Simulation summary

compound & space group & theory & result \\
\hline
strontium ruthenium germanide Sr$_3$Ru$_4$Ge$_4$ & I$\bar{4}$3m & r2SCAN & modulus of the ruthenium nuclear quadrupole coupling e²Qq/h 40.8 MHz; max. NQR freq. (Ru) 12.2 MHz; EFG tensor eigenvalue V$_{zz}$ for Ge -7.75 ×10²¹ V/m²; electric field gradient asymmetry η at the germanium nucleus 0.00; modulus of the germanium nuclear quadrupole coupling e²Qq/h 36.7 MHz; max. NQR freq. (Ge) 6.12 MHz \\
Mg$_2$Ni$_2$AuZn$_5$ intermetallic & P4/mbm & r2SCAN & interband ε$_2$ at 0.5 eV 85; interband ε$_2$ at 0.75 eV 69; interband ε$_2$ at 1 eV 42; interband ε$_2$ at 1.25 eV 32; interband ε$_2$ at 1.5 eV 24; interband ε$_2$ at 2 eV 15 \\
scandium magnesium sulfide Sc$_2$MgS & R$\bar{3}$m & r2SCAN & distance between the nearest scandium and sulfur atoms 2.53 Å; distance between the nearest scandium and magnesium atoms 3.22 Å \\
ScHf2NiCu2Al3 & Amm2 & r2SCAN & real relative permittivity (n² − k²) at 633 nm 0.55; ε$_2$ at 633 nm 19 \\
Rb$_2$HgPb intermetallic & Cmcm & r²SCAN shifted to the HSE06 gap & n$_a$(589 nm) 1.85; refractive index at 589 nm for light polarized along b 3.26; refractive index along the c axis at 589 nm 3.36 \\
NbRhIr4 & Cmmm & r2SCAN & E$_f$ -0.40 eV/atom \\
Br5 Cl7 Sn6 & Amm2 & r²SCAN+rVV10 & energy above the convex hull 84 meV atom⁻¹; atomisation energy per atom 3.06 eV/atom; ρ 3.79 g cm⁻³; ΔE$_f$ with SOC -0.973 eV/atom \\
yttrium oxide YO & P$\bar{3}$m1 & r²SCAN+rVV10 & 11 component of the elastic stiffness tensor in Voigt notation 182 GPa; 12 component of the elastic stiffness tensor in Voigt notation 95.1 GPa; 13 component of the elastic stiffness tensor in Voigt notation 32.7 GPa; 33 component of the elastic stiffness tensor in Voigt notation 112 GPa; 44 component of the elastic stiffness tensor in Voigt notation 29.3 GPa; 14 component of the elastic stiffness tensor in Voigt notation -10.2 GPa \\
C$_{10}$H$_6$AgNO$_2$ & C2/c & r²SCAN+rVV10 shifted to the HSE06 gap & direct absorption onset at α = 1 μm⁻¹ 3.66 eV; computed absorption edge offset above E$_g$ 0.68 eV; direct absorption onset at α = 10 μm⁻¹ 4.15 eV; coefficient of direct absorption for 589 nm light 0.00 per μm; ideal solar cell efficiency η (thickness L = 0.5 μm, direct absorption) 1.8 % \\
Cs₂WBr₆ & Fm-3m, no. 225 & HSE06 & computed energy gap 1.26 eV \\
Zr$_3$NiRh$_2$Zn$_3$ intermetallic & P$\bar{6}$2m & r2SCAN & Zr 4d partial density of states at the Fermi level per eV per Zr atom 1.04; Ni 3d partial density of states at the Fermi level per eV per Ni atom 0.40; Rh 4d partial density of states at the Fermi level per eV per Rh atom 0.32; Zn 3d partial density of states at the Fermi level per eV per Zn atom 0.012 \\
Ca2Y3Se6 & C2/m & r²SCAN+rVV10 & DOS at E$_F$ 0.24 per eV per atom \\
magnesium chromium sulfide MgCr$_5$S$_8$ & I$\bar{4}$m2 & r2SCAN & modulus of elasticity in shear 33.8 GPa; Young's modulus E 89.7 GPa; Poisson's ratio 0.33; ρ 3.48 g cm⁻³; bulk modulus of elasticity 83.0 GPa; universal anisotropy factor A$_U$ 0.78 \\
La$_8$ScIn$_2$ intermetallic & Immm & r2SCAN & magnetic moment 0.00 μB per atom \\
VMn3Co4 & I4/mmm & r2SCAN & σ$_{abs}$/V for a small spherical nanoparticle in water at λ = 400–700 nm 10 μm²/μm³; σ$_{abs}$/V for a small spherical nanoparticle in water at λ = 700–1350 nm 3.3 μm²/μm³ \\
titanium niobium boride Ti$_3$Nb$_3$B$_4$ & Amm2 & r2SCAN & bulk modulus of elasticity 212 GPa \\
Rh4GaAs & Pmc21 & r2SCAN & DOS at E$_F$ 0.80 per eV per atom \\
Cs2Hg2F7 & P-1 & r2SCAN & EFG tensor eigenvalue V$_{zz}$ for Cs -7.31 ×10²¹ V/m²; electric field gradient asymmetry η at the cesium nucleus 0.15; modulus of the cesium nuclear quadrupole coupling e²Qq/h 0.606 MHz; max. NQR freq. (Cs) 0.130 MHz \\
strontium lanthanum rhodium arsenide SrLaRh$_5$As$_2$ & P4/mmm & r2SCAN & 11 component of the elastic stiffness tensor in Voigt notation 175 GPa; 12 component of the elastic stiffness tensor in Voigt notation 46.4 GPa; 13 component of the elastic stiffness tensor in Voigt notation 71.5 GPa; 33 component of the elastic stiffness tensor in Voigt notation 135 GPa; 44 component of the elastic stiffness tensor in Voigt notation 61.3 GPa; 66 component of the elastic stiffness tensor in Voigt notation 54.2 GPa \\
Am2O2S & P-3m1 & r2SCAN & magnetisation μ$_{0M}$ 1.57 T; spin polarization at the Fermi level 100 % \\
thallium actinium telluride TlAcTe$_2$ & R$\bar{3}$m & r²SCAN+rVV10 & Tl 6s electron count per atom (filled states) 1.9; occupied Tl 6s band center relative to the valence band maximum -4.69 eV; Tl 6p electron count per atom (filled states) 1.0; Ac 6d electron count per atom (filled states) 1.8; Ac 5f electron count per atom (filled states) 0.4; occupied Ac 5f band center relative to the valence band maximum -2.79 eV \\
Ru4AlSi3 & I4/mmm & r2SCAN & Ru 4d electron count per atom (filled states) 7.6; occupied Ru 4d band centre relative to E$_F$ -3.03 eV; Al 3p electron count per atom (filled states) 2.0; occupied Al 3p band centre relative to E$_F$ -4.84 eV; Si 3p electron count per atom (filled states) 2.5; occupied Si 3p band centre relative to E$_F$ -5.12 eV \\
15R-ZnS & - & r²SCAN with spin–orbit coupling & spin splitting ΔE$_{VB}$ 0.00 meV; conduction-band spin splitting 0.00 meV \\
Cs2RbAlH6 & Fm-3m & r2SCAN & Cs 5p electron count per atom (filled states) 6.0; occupied Cs 5p band center relative to the valence band maximum -8.09 eV; Rb 4p electron count per atom (filled states) 6.0; occupied Rb 4p band center relative to the valence band maximum -10.84 eV; Al 3p electron count per atom (filled states) 2.2; occupied Al 3p band center relative to the valence band maximum -2.06 eV \\